First-principles data

HSE gives a sheet of Pd2TeS3 (remark: doubtful: the step to a band edge, which was taken from another method's bands, may not hold here) an IP of 5.8 eV.

RPBE predicts that the (11-20) face of trigonal ordered Ga<sub>0.5</sub>Al<sub>0.5</sub>N in P3m1, no. 156 (t<sub>film</sub> = 9.5 Å) has an IP of 5.7 eV.

GGA-PBE gives the (1 1 0) face of Ga1 Sb1 (t<sub>film</sub> = 4.4 Å) an IP of 4.8 eV. In experiments on it, the ionisation energy is 4.79 eV (single crystal, (110) face, 1x1 surface).

r2SCAN+D3(BJ) gives the (100) surface of SnSiO4 in I-4 (5.3 Å film) an IP of 8.1 eV.

DFT-LDA predicts that the (11-20) face of trigonal Al1 N3 Sc1 Y1 in P3m1, no. 156 (t<sub>film</sub> = 4.7 Å) has an IP of 3.7 eV.

DFT-LDA gives the (1 0 0) face of monoclinic Ag3 Cs1 S2 in C2/m, no. 12 (t<sub>film</sub> = 14.6 Å) an IP of 4.2 eV.

DFT-LDA gives a 2D sheet of monoclinic O3 Pd1 Se1 in P2<sub>1</sub>/m, no. 11 (number of layers: 1) an IP of 5.5 eV.

GGA-PBEsol predicts that the (11-20) surface of GaAl4As4Sb in R3m (6.1 Å film) has an IP of 5.1 eV.

PBE+D3(BJ) gives the (11-20) face of rhombohedral ordered MgS<sub>0.6</sub>Se<sub>0.4</sub> in R3m, no. 160 (t<sub>film</sub> = 4.1 Å) an IP of 6.1 eV.

HSE06@PBE predicts that a neutral Te-site vacancy (next to 2 Bi and 1 In) in a sheet of Bi2 In1 Sb1 Te6 (simulation box of 20 atoms) (remark: doubtful) has an IP of 5.1 eV.

HSE predicts that a sheet of BAs in Fmm2 (3 layers) has an IP of 4.9 eV.

GGA-PBEsol predicts that the (11-20) face of trigonal ordered In<sub>0.5</sub>Ga<sub>0.5</sub>Sb in P3m1, no. 156 (t<sub>film</sub> = 6.8 Å) has an IP of 5.0 eV.

DFT-LDA gives the (11-20) face of rhombohedral Cd1 Pb1 Te2 in R-3m, no. 166 (t<sub>film</sub> = 4.4 Å) an IP of 5.1 eV.

GGA-PBEsol gives a 2D sheet of Al1 In1 Se1 Te1 (remark: doubtful) an IP of 5.2 eV.

HSE06@PBE predicts that the (10-10) face of wurtzite BN (t<sub>film</sub> = 6.6 Å) has an IP of 6.6 eV.

GGA-PBE predicts that the (11-20) face of trigonal ordered Sn<sub>0.25</sub>Si<sub>0.75</sub>C in P3m1, no. 156 (t<sub>film</sub> = 6.4 Å) has an IP of 5.1 eV.

r²SCAN predicts that a 2D sheet of Cl1 I1 Pb1 (remark: doubtful) has an IP of 6.9 eV.

PBE0 gives the (11-20) face of rhombohedral In4 N1 P3 in R3m, no. 160 (t<sub>film</sub> = 10.2 Å) an IP of 5.9 eV.

DFT-LDA gives the (11-20) face of rhombohedral As1 Be1 K4 P1 in R3m, no. 160 (t<sub>film</sub> = 8.5 Å) an IP of 2.4 eV.

HSE06@PBE gives a 2D sheet of monoclinic ordered In<sub>0.5</sub>Ga<sub>0.5</sub>Se in Cm, no. 8 (2 monolayers) (remark: doubtful) an IP of 5.9 eV.

r²SCAN predicts that the (10-10) face of 6H-ZnS in P6<sub>3</sub>mc, no. 186 (t<sub>film</sub> = 11.1 Å) has an IP of 5.3 eV. Measurements on ZnS (phase not stated) find an ionisation energy of 7.5 eV (photothreshold).

DFT-LDA predicts that the (1 0 0) face of anhydrite (CaSO<sub>4</sub>) (t<sub>film</sub> = 10.5 Å) has an IP of 7.7 eV.

r²SCAN gives the (1 0 0) face of orthorhombic Al2 Ga1 P3 in Imm2, no. 44 (t<sub>film</sub> = 3.9 Å) an IP of 6.2 eV.

DFT-LDA gives the (0001) face of alpha-quartz SiO<sub>2</sub> in P3<sub>2</sub>21, no. 154 (t<sub>film</sub> = 9.1 Å) an IP of 8.4 eV. When SiO2 (amorphous) is measured, the ionisation energy is 9.4 eV.

GGA-PBE predicts that the (1 0 0) face of monoclinic Al2 As5 B3 in C2, no. 5 (t<sub>film</sub> = 16.5 Å) has an IP of 4.6 eV.

r²SCAN predicts that the (010) surface of Pt2SSe2Te in Cm (3.8 Å film) has an IP of 4.9 eV.

PBE+D3(BJ) gives a 2D sheet of rhombohedral Bi2 Te3 in R-3m, no. 166 (number of layers: 1) an IP of 5.4 eV. Measurements on Bi2 Te3 (R-3m) find an ionisation energy of 5.3 eV (photoemission threshold).

PBE+D3(BJ) predicts that a 2D sheet of monoclinic Pt1 S4 Sn1 in P2/m, no. 10 (number of layers: 1) has an IP of 6.1 eV.

WC gives the (001) surface of ZnBi2O6 in P42/mnm (5.0 Å film) an IP of 6.4 eV.

GGA-PBEsol gives the (0 1 0) face of orthorhombic Ga3 P1 Sb2 in Imm2, no. 44 (t<sub>film</sub> = 6.3 Å) an IP of 4.9 eV.

optB88-vdW predicts that a 2D sheet of rhombohedral Ge1 Sb2 Te4 in R3m, no. 160 (number of layers: 1) (remark: doubtful) has an IP of 5.4 eV.

GGA-PBEsol predicts that the (010) surface of GeSi7 in Cmm2 (14.2 Å film, hydrogen-capped) has an IP of 4.4 eV.